Simulation summary

When CH₃CH(CH₃)NH₂* → CH₃CH(CH₃)NH* + H* on Ni/Si-terminated NiSi(111) is calculated with optB88-vdW//rev-vdW-DF2 (remark: not checked against measurements), the reaction energy (each species adsorbed separately) is -0.41 eV.
We ran r²SCAN on an ordered alloy with Mn substituting for 1 of 8 Al atoms in aluminum nitride (P6₃mc, No. 186) (wurtzite structure, neutral Al7MnN8 cell of symmetry P3m1, in shear on (10-10) along [-12-10], other stresses relaxed) and found that its strain normal to the plane (at 21% shear strain) is 2.7 %, its strain normal to the plane (at 21.9% shear strain) is 2.8 %, its strain normal to the plane (at 22.8% shear strain) is 2.9 % and its strain normal to the plane (at 24.5% shear strain) is 2.9 %.
We ran GGA-PBEsol on interstitial H at the metastable form of the Σ5 (310)[001] symmetric tilt grain boundary in θ-CuAl2 (one solute atom per 0.91 nm²) (remark: not checked against measurements; a lower structure may exist) and found that its Rice-Wang change in the work of separation per solute atom (negative if embrittling) (solute left where the cleavage finds it) is -0.15 eV.
When HfO₂ (polar orthorhombic, Pca2_1) with Al on 6.25% of cation sites and O-site vacancies of which 1.56% of O sites are compensating and 3.12% uncompensated (stress-free, one quasi-random Hf30Al2O61 cell, single domain, axis 1 the long one and 3 along the polarization as counted from fluorite) is calculated with r²SCAN (remark: not checked against measurements), the piezoelectric constant e33 is -1.06 C/m², the piezoelectric constant e31 is -1.28 C/m², the piezoelectric constant e32 is -1.05 C/m², the piezoelectric constant e15 is -0.21 C/m² and the piezoelectric constant e24 is 0.84 C/m².
We ran TASK on r2SCAN geometries on GaN in the P63mc structure containing 6.1×10²⁰ germanium impurities per cubic centimeter on 1.39% of the gallium lattice positions (periodic array of neutral dopants, at the undoped r2SCAN lattice, no spin-orbit coupling) (remark: not checked against measurements) and found that its band velocity relative to the undoped band's (corrected for the array's band folding, at the Fermi surface) is 1, its spectral weight kept by the unfolded band (at the Fermi surface) is 97 %, its share of the band on Ge (at the Fermi surface) is 1.7 % and its share of the band on the replaced atom before doping (at the Fermi surface) is 0.5 %.
When the wet-etch step in which HCl in water breaks the Ga-As bond of the GaAs cluster model Ga(OH)₂(H₂O)-AsH₂ (3 further explicit waters, etchant at 1 mol/L, its parts already together, direct path with no adduct) is calculated with ωB97M-V/C-PCM//B3LYP-D4 (remark: this method missed its lab check; the change with temperature is unreliable; a lower path may exist; the metal has fewer neighbors than in many solids, so may react far more easily than its film; the metal may hold too few waters; ωB97M-V's barriers on metals are below measured ones), the log10 of the Eyring rate per bond in s⁻¹ (80 °C, 1 mol/L of preassociated etchant) is -2.4.
When a free-standing (10-10) film of 3 cation layers cut from wurtzite (P63mc) GaN (bare) is calculated with one-shot HSE06 on r2SCAN+rVV10 orbitals and geometries (remark: not checked against measurements), the surface energy (mean of both faces) is 1.76 J/m2 and the energy relative to the bulk wurtzite (P63mc) phase is 605.2 meV per cation.
We ran r2SCAN+rVV10 on GaCl3 adsorbed on bare TiN(100) (coverage 0.86 per nm², intact) (remark: partly dissociated, with a bond stretched by over 18%; at best metastable, as a reacted form is lower in r2SCAN+rVV10) and found that its deformation energy of the surface is 0.86 eV, its deformation energy of the adsorbate is 4.84 eV, its interaction energy of the deformed adsorbate and surface is -8.95 eV, its nonlocal dispersion term of the adsorption energy is -0.53 eV, its zero-point energy change on adsorption is 0.00 eV and its highest harmonic wavenumber of the adsorbate is 316 cm-1.
When Sn substituting for Al at the unstable stacking fault for 1/6[112̄] slip on (111) in cubic aluminum (Fm3̄m, No. 225) is calculated with RPBE on r2SCAN geometries (remark: not checked against measurements), the segregation energy (on the site nearest the fault plane, negative if bound) is -0.144 eV.
When an O atom (bonded to 1 In and 3 Ga at 1.91 to 2.37 Å) in a-InGaO (In:Ga = 1:5) (defect-free, quenched sample 1) is calculated with r²SCAN (remark: such values missed their lab check; a learned potential made the glass), the quadrupole coupling C_Q of ¹⁷O is -1.56 MHz and the field-gradient asymmetry η is 0.15.
We ran HSE06 on r2SCAN geometries on an O atom (bonded to 1 In and 3 Zn; 3.35 Å from the defect) at interstitial H (charge -1; as a hydroxyl; nearest metals In at 2.3 Å, Zn at 2.4 Å, Zn at 2.5 Å, Zn at 2.5 Å and Zn at 2.6 Å) in a-InZnO (In:Zn = 1:5) (remark: such values missed their lab check; a learned potential made the glass; metals trap two of the electrons, and in HSE06 such forms are almost never as stable as charge +1) and found that its quadrupole coupling C_Q of ¹⁷O is 5.86 MHz.
When gaseous RuH(PF3)2 (name: hydridobis(trifluorophosphine)ruthenium) is calculated with PBE0-D3(BJ)//ωB97X-D3(BJ) (remark: not checked against measurements), the vertical ionization energy is 7.76 eV, the adiabatic ionization energy is 7.13 eV, the vertical electron affinity is 1.39 eV, the adiabatic electron affinity is 2.14 eV and the anion vertical detachment energy is 2.85 eV.
When interstitial Ru in amorphous MgSiO₃ (charge +1, Fermi level at mid-gap, mean over cells' lowest sites) is calculated with PBEsol on r2SCAN geometries (remark: not checked against measurements; a learned potential made the glass; the glass settled further in some cells), the solution energy (against bulk Ru) is 4.67 eV and the solution energy (against a free Ru atom) is -3.10 eV.
We ran r2SCAN+rVV10 on the band of the O-H stretch of hydrogen-bonded OH bonded to three Zn (4 modes per cell) on hydroxyl-terminated wurtzite-type ZnO(101̄0) with 3.0 terminal and 3.0 bridged OH per nm² plus 3.0 coadsorbed H₂O per nm² (1.3 nm² cell) (remark: such values missed their lab check in r2SCAN+rVV10) and found that its harmonic wavenumber of the band's lowest mode is 3158 cm-1 and its harmonic wavenumber of the band's highest mode is 3168 cm-1.
We ran transition-state theory on optB88-vdW//r2SCAN+rVV10 on the reaction [C5H7O2]* + MoCl5 → Cl* + [C5H7O2]MoCl4* at a full inhibitor layer of acetylacetone (enol) (bound by Hacac + OH* → C5H7O2* + H2O; 3.6 per nm²), less one molecule per cell, on amorphous Al₂O₃ with 7.2 OH per 100 Å² of surface (1.11 nm² cell, gas at 10 Pa) (remark: not checked against measurements; an unconfirmed saddle; one patch of a glass that a learned potential made; the slab has a lower form; with estimated vibrations) and found that its log10 of the rate constant of the reaction from the adsorbed state in s⁻¹ (400 °C) is -1.8.
We ran LAK on r2SCAN geometries on a Ga atom (bonded to 4 O; 3.20 Å from the defect) at interstitial H (charge -1; as a hydroxyl; nearest metals Ga at 2.6 Å, In at 2.7 Å, In at 2.7 Å, In at 2.9 Å and Zn at 3.0 Å) in reduced-density amorphous InGaZnO₄ (ρ = 5.24 g cm⁻³) (remark: such values missed their lab check; a learned potential made the glass; metals trap two of the electrons, and in HSE06 such forms are almost never as stable as charge +1; includes a lasting rearrangement of the glass) and found that its quadrupole coupling C_Q of ⁷¹Ga is -14.5 MHz.
When copper diffusion by exchange with a vacancy in trigonal ditantalum nitride (P3̄1m, No. 162) (on Ta's site, paired with a vacancy of Ta) is calculated with r²SCAN, the Bader charge of Cu (at the transition state) is -0.25 e, the magnetic moment of Cu (at the transition state) is 0.0 μB, the relaxation volume (at the transition state) is -2.9 Å³, the shortest Cu-N distance (at the transition state) is 2.11 Å and the shortest Cu-Ta distance (at the transition state) is 2.62 Å.
We ran PBEsol on HSE06 geometries on Al on Si's site next to B on Si's site in alpha-quartz SiO2 (P3221) (charge -1, spin 1/2, about C1 symmetry) (remark: HSE06, which gave the structure, may spread the hole too far) and found that its net spin on all the Al atoms is 0.00 electrons, its net spin on all the B atoms is -0.01 electrons, its net spin on all the O atoms is 1.01 electrons and its net spin on all the Si atoms is 0.00 electrons.
We ran r2SCAN+rVV10 on a N3≡Ga• dangling bond near the Si₃N₄/GaN polar-face interfaces (0.6 Å into the GaN from interface 1, the Ga face, (0001), of GaN against Si3N4, total charge 0, reaction: Ga-H + HF → Ga-F + H2) (remark: one path at one site in one model; a doubtful saddle; no saddle lies above both ends; not checked against measurements) and found that its forward barrier is 0.00 eV and its reverse barrier is 0.88 eV.
When the reaction Zr(HCOO)* + 3 F* → Zr vacancy + ZrF3(HCOO)(g) at a top Zr atom (originally bonded to already come out onto the surface, 6.4 Å from its site, and has 6 F) on fluorinated monoclinic ZrO2(-111), with 18.0 F per nm² (in a rebuilt form of the surface, 1.33 nm² cell) is calculated with rev-vdW-DF2//r2SCAN+rVV10 (remark: not checked against measurements; includes a rearrangement of the surface; the surface has many rebuilt forms, and lower ones may exist; the surface is metastable, as it has a lower form), the desorption energy of the etch product is 2.38 eV.
We ran PBE0-D3(BJ) on the gas-phase reaction Sn(NEtMe)4 + HF → SnF(NEtMe)3 + HNEtMe and found that its magnitude of the transition state's imaginary frequency is 206 cm-1, its F-H distance in the transition state (breaking bond) is 1.155 Å, its Sn-N distance in the transition state (breaking bond) is 2.137 Å, its N-H distance in the transition state (forming bond) is 1.246 Å and its Sn-F distance in the transition state (forming bond) is 2.771 Å.
We ran ωB97M-V//ωB97X-D3(BJ) on the gas-phase ion-pair formation e⁻ + (SiMe2OMe)2O → CH3Si(O)(CH3)OSi(CH3)2OCH3⁺ (rearranged) + CH3⁻ + e⁻ (parent molecule: 1,3-dimethoxytetramethyldisiloxane) (remark: not checked against measurements) and found that its thermochemical threshold energy at 0 K is 8.72 eV.
When an unsupported (100) film with a thickness of 0.5 nm, made of cubic niobium (Im3̄m, No. 229) (3 atomic layers) is calculated with RPBE on rescaled r2SCAN geometries, the density of states at the Fermi level is 1.02 states/(eV atom).
When the pre-reactive complex for the silylation reaction MoI₄ + SiH₄ → Mo(SiH₃)I₃ + HI in the gas phase (triplet) is calculated with ωB97X-D3(BJ), the entropy at 298 K and 1 bar relative to the separated reactants is -90.9 J/(mol K), the total Hirshfeld charge on the first reactant's atoms is 0.06 e and the net spin population on the first reactant's atoms is 2.00.
We ran r2SCAN ΔSCF on r2SCAN+rVV10 geometries on a surface Ga atom (bonded to 3 As and S; 1.5 Å below the surface's top heavy atom; one of 8 alike) of GaAs(100)-(2×2), ending in As-S pairs (remark: its lab check passed, but had no case like this; its calibration, in a metal, may not carry over) and found that its core-level Ga 2p3/2 binding energy (from the vacuum level, calibrated to one measured line) is 1122.25 eV.
When the gas-phase dissociative electron attachment e⁻ + MoOCl(NMe2) → MoCl(NMe2)⁻ + O is calculated with CCSD(T)//ωB97X-D3(BJ) (remark: not checked against measurements; a large triples correction; a ground state's spin is unsure), the thermochemical threshold energy at 0 K is 5.54 eV.
When a free pair of neutral phosphorus and iridium atoms (lowest electronic state found, relative to the separate atoms) is calculated with scalar-relativistic PBE0 (remark: not checked against measurements), the interaction energy (0.25 Å apart) is 10675.7 eV, the interaction energy (0.3 Å apart) is 6818.9 eV, the interaction energy (0.35 Å apart) is 4574.9 eV, the interaction energy (0.4 Å apart) is 3176.5 eV, the interaction energy (0.45 Å apart) is 2249.5 eV and the interaction energy (0.5 Å apart) is 1621.0 eV.
When GaCl₂(H₂O)₄⁺ (aq) (octahedral, singlet) is calculated with ωB97M-V/SMD//B3LYP-D4 with 12 explicit outer waters, the total intrinsic atomic orbital charge on the outer waters is 0.58 e.
When the gas-phase dissociation CH2F2 → CH2F + F is calculated with ωB97M-V//ωB97X-D3(BJ) (remark: not checked against measurements), the bond dissociation energy at 0 K is 5.10 eV.
We ran r2SCAN+rVV10 on rescaled r2SCAN geometries on Fᵢ in tetragonal iridium oxide (P4₂/mnm, No. 136) (under 1 bar each of HF and H2, if no compound forms) (remark: not checked against measurements) and found that its log10 of the solubility in F atoms per host atom (100 °C) is -65.1, its log10 of the solubility in F atoms per host atom (400 °C) is -38.2 and its log10 of the solubility in F atoms per host atom (800 °C) is -25.6.
We ran r2SCAN+rVV10 on Mo(110) with adsorbed HI and no other surface species or termination layer (coverage 0.89 per nm², reacted: split into I (on Mo) and H (on Mo), 1 I-H bond opened) (remark: this method missed its lab check; other products may be lower) and found that its reactive adsorption energy from the gas (negative if exothermic) is -3.69 eV.
We ran r2SCAN+rVV10 on an N atom (in C3H10NSi; bonded to H and Si, and to Hf of the surface) of reacted SiMe3(NHSiMe3) (split into C3H9Si (on O) and C3H10NSi (on Hf)) on clean m-HfO₂(1̄11) (coverage 0.76 per nm²) (remark: other products may be lower) and found that its bond length N-H is 1.02 Å, its bond length N-Si is 1.73 Å, its bond length N-Hf (to the surface) is 2.10 Å and its height above the adsorbate-free surface's top heavy atom is 0.8 Å.